DFT results

r2SCAN gives Cd2NF (space group Fd-3m) (at the lattice parameters of Ca2NF) an average distance from each atom to its closest neighbor of 2.427 Å and an average distance from the Cd site to its 6 nearest neighbors of 2.496 Å. r2SCAN predicts that Ti2ZnN (space group P63/mmc) ([0001]–[11-20] shear strain: +3.38%) has an average distance from each atom to its closest neighbor of 2.237 Å, a minimum first-shell distance around Zn of 2.756 Å and a d_max from Zn to its first coordination shell of 3.009 Å. HSE06 gives Hg2Zn2S3Se (space group R3m) (on the lattice of Cd2Zn2S3Se) an average distance from each atom to its closest neighbor of 2.445 Å and an average distance from the Hg site to its 4 nearest neighbors of 2.532 Å. PBEsol predicts that In3AlO (space group Pm-3m) (at the lattice parameters of Sc3AlO) has an average distance from each atom to its closest neighbor of 2.351 Å and an average distance from the In site to its 2 nearest neighbors of 2.171 Å. r2SCAN predicts that Nb3MoRu2 (space group P4/mmm) (+2% biaxial strain in (001), no Poisson relaxation) has an average distance from each atom to its closest neighbor of 2.765 Å, a minimum first-shell distance around Mo of 2.774 Å and a d_max from Mo to its first coordination shell of 2.774 Å. r2SCAN gives YNiAu4 (space group F-43m) (at the lattice parameters of YPdAu4) an average distance from each atom to its closest neighbor of 2.874 Å and an average distance from the Ni site to its 16 nearest neighbors of 3.230 Å. r2SCAN gives Pd2Ni3GeSi3 (space group Amm2) ([010]–[100] shear strain: +1.2%) an average distance from each atom to its closest neighbor of 2.382 Å, a minimum first-shell distance around Ge of 2.558 Å and a d_max from Ge to its first coordination shell of 2.801 Å. r2SCAN predicts that La2P (space group I4/mmm) (-2.25% biaxial strain in (001), no Poisson relaxation) has an average distance from each atom to its closest neighbor of 3.077 Å, a minimum first-shell distance around La of 3.035 Å and a d_max from La to its first coordination shell of 3.170 Å. HSE06+D3 gives C6H4F4Br2N2 (space group P-1) (at the lattice parameters of C6H4F4I2N2) an average distance from each atom to its closest neighbor of 1.292 Å and an average first-shell bond length around the Br site of 1.928 Å. PBEsol gives Co3Mo (space group P63/mmc) (at the lattice parameters of Co3Ni) an average distance from each atom to its closest neighbor of 2.396 Å and an average distance from the Mo site to its 12 nearest neighbors of 2.458 Å. PBEsol predicts that wurtzite mercury telluride (space group P63mc) (at the lattice parameters of CdTe) has an average distance from each atom to its closest neighbor of 2.811 Å and an average distance from the Hg site to its 4 nearest neighbors of 2.812 Å. r2SCAN predicts that LaFeC2 (space group Cc) (at the lattice parameters of CeFeC2) has an average distance from each atom to its closest neighbor of 1.834 Å and an average distance from the La site to its 14 nearest neighbors of 2.824 Å. r²SCAN+D3(BJ) predicts that PtTe (space group R-3m) ([11-20]–[1-100] shear strain: +1.5%) has an average distance from each atom to its closest neighbor of 2.595 Å, a minimum first-shell distance around Te of 2.595 Å and a d_max from Te to its first coordination shell of 2.598 Å. HSE06 predicts that MgGaSiN3 (space group Cc) (+2% biaxial strain in (001), no Poisson relaxation) has an average distance from each atom to its closest neighbor of 1.844 Å, a minimum first-shell distance around Si of 1.734 Å and a d_max from Si to its first coordination shell of 1.783 Å. r2SCAN gives In3GaAs2Sb2 (space group Pmm2) (+3% biaxial strain in (001), no Poisson relaxation) an average distance from each atom to its closest neighbor of 2.725 Å, a minimum first-shell distance around As of 2.618 Å and a d_max from As to its first coordination shell of 2.721 Å. r2SCAN predicts that Cs2KTiF6 (space group Fm-3m) (-2.25% biaxial strain in (111), no Poisson relaxation) has an average distance from each atom to its closest neighbor of 2.262 Å, a minimum first-shell distance around Ti of 1.973 Å and a d_max from Ti to its first coordination shell of 1.973 Å.